According to harmonic transition-state theory on optB88-vdW//rev-vdW-DF2, the reaction RhCp(CO)2* + H* → Rh(CO)2* + CpH* on Rh(111) (remark: the same calculation in rev-vdW-DF2 missed its lab check on barriers; a ligand is bound by another atom than usual; the path may rise further; only an estimate, as no saddle converged) has a log10 of the backward rate constant in s⁻¹ (300 °C, per site at unit coverages) of 9.7.
According to harmonic transition-state theory on r2SCAN+rVV10//rev-vdW-DF2, the reaction Si2H6* + Br* → SiH3SiH2* + HBr* on Si-terminated TaSi2(10-12) precovered with 7.9 Br per nm² (1.53 nm² cell) (remark: the same calculation in rev-vdW-DF2 missed its lab check on clean surfaces' barriers; the surface itself rearranges; an adsorbed state may be short-lived; the layer has a lower arrangement that the search missed; the barrier may be too high, as the path starts above the reactants' lowest state; the layer rearranges into a higher form than its reference, and a lower one may exist; may include a further rebuilding of the surface) has a log10 of the backward rate constant in s⁻¹ (300 °C, per site at unit coverages) of 0.5.
According to harmonic transition-state theory on optB88-vdW//rev-vdW-DF2, the reaction Ru(PhEt)(chd)* → Ru(PhEt)* + chd* on Ru(10-15) (PhEt: ethylbenzene, chd: 1,3-cyclohexadiene) (remark: the same calculation in rev-vdW-DF2 missed its lab check on barriers; an adsorbate's ring lies on the surface, and has nearly left its metal) has a log10 of the backward rate constant in s⁻¹ (300 °C, per site at unit coverages) of 1.0.
At the harmonic transition-state theory on r2SCAN+rVV10//rev-vdW-DF2 level, SiH₂I₂* dissociation into SiH₂I* and I* on Si-terminated NbSi₂(10-12) with 16.3 preadsorbed F atoms per nm² (lateral cell area: 1.53 nm²) (remark: the same calculation in rev-vdW-DF2 missed its lab check on clean surfaces' barriers; the surface itself rearranges; the layer rearranges into a higher form than its reference, and a lower one may exist; an adsorbed state may be short-lived; the layer has a lower arrangement that the search missed; may include a further rebuilding of the surface; only an estimate, as no saddle converged) shows a log10 of the backward rate constant in s⁻¹ (300 °C, per site at unit coverages) of 2.3.
At the harmonic transition-state theory on optB88-vdW//rev-vdW-DF2 level, AlH₂(CH₃)(ads) → AlH₂(ads) + CH₃(ads) on mixed-terminated (Al/Ru) RuAl(110) (remark: the same calculation in rev-vdW-DF2 missed its lab check on barriers; the barrier may be far too high, as the path may not begin at the reactant's lowest pose; no saddle, as the path falls straight to the products) shows a log10 of the backward rate constant in s⁻¹ (300 °C, per site at unit coverages) of 9.9 and a log10 of the reaction probability per collision from the gas (300 °C) of 0.0.
At the harmonic transition-state theory on r2SCAN+rVV10//rev-vdW-DF2 level, the reaction NiCl2* + H* → NiCl* + HCl* on Ni/Si-terminated NiSi(111) precovered with 2.6 H per nm² (1.16 nm² cell) (remark: the same calculation in rev-vdW-DF2 missed its lab check on clean surfaces' barriers; the layer rearranges into a higher form than its reference, and a lower one may exist; the barrier may be too low, as DFT didn't follow the whole path) shows a log10 of the backward rate constant in s⁻¹ (300 °C, per site at unit coverages) of 11.2.
According to harmonic transition-state theory on rev-vdW-DF2, the reaction TiCpCl3* + H* → TiCpCl2* + HCl* on Si/Ti-terminated Ti5Si3(0001) (remark: this method missed its lab check on barriers; the program warned about an electronic state; an adsorbate's ring lies on the surface, and has nearly left its metal; the path's real top is probably higher; only an estimate, as no saddle converged) has a log10 of the backward rate constant in s⁻¹ (300 °C, per site at unit coverages) of 6.5.
At the harmonic transition-state theory on optB88-vdW//rev-vdW-DF2 level, the reaction CH2N* → HCN* + H* on Ru/Si-terminated CsCl-type RuSi(110) precovered with 14.4 Si per nm² (0.97 nm² cell) (remark: the same calculation in rev-vdW-DF2 missed its lab check on clean surfaces' barriers; the surface itself rearranges) shows a log10 of the backward rate constant in s⁻¹ (300 °C, per site at unit coverages) of 3.1.
At the harmonic transition-state theory on rev-vdW-DF2 level, the reaction Ni(CH2CHCH2)(Cp)* → Ni(cyclo[CCHCHCHCH])(CH2CHCH2)* + H* on Al/Ni-terminated NiAl(110) precovered with 0.6 Ni(Cp) per nm² (lateral cell area: 1.64 nm²) (remark: this method missed its lab check on clean surfaces' barriers; an adsorbate's ring lies on the surface, and has nearly left its metal; DFT didn't follow the whole path) shows a log10 of the backward rate constant in s⁻¹ (300 °C, per site at unit coverages) of -1.1.
According to harmonic transition-state theory on optB88-vdW//rev-vdW-DF2, the reaction Ir(CH2CHCH)* → Ir* + CH2CHCH* on Si-terminated IrSi(011) (axes b < a < c) precovered with 15.3 Si per nm² (1.57 nm² cell) (remark: the same calculation in rev-vdW-DF2 missed its lab check on clean surfaces' barriers; the surface itself rearranges; an adsorbed state may be short-lived; the layer is metastable; the barrier may be too low, as DFT didn't follow the whole path; may be too fast, as any rise to the separated fragments isn't counted) has a log10 of the backward rate constant in s⁻¹ (300 °C, per site at unit coverages) of 3.8.
According to harmonic transition-state theory on rev-vdW-DF2, the reaction Ir(EtCp)(chd)* → Ir(cyclo[C(CHCH3)CHCHCHCH])(chd)* + H* on Ir(111) (chd: 1,3-cyclohexadiene) (remark: this method missed its lab check on barriers; an adsorbate's ring lies on the surface, and has nearly left its metal) has a log10 of the backward rate constant in s⁻¹ (300 °C, per site at unit coverages) of -16.5.
According to harmonic transition-state theory on optB88-vdW//rev-vdW-DF2, the reaction MoCp(NO)* → Mo(Cp)* + NO* on Mo(110) (remark: the same calculation in rev-vdW-DF2 missed its lab check on barriers; an adsorbate's ring lies on the surface, and has nearly left its metal; only an estimate, as no saddle converged) has a log10 of the backward rate constant in s⁻¹ (300 °C, per site at unit coverages) of 6.9.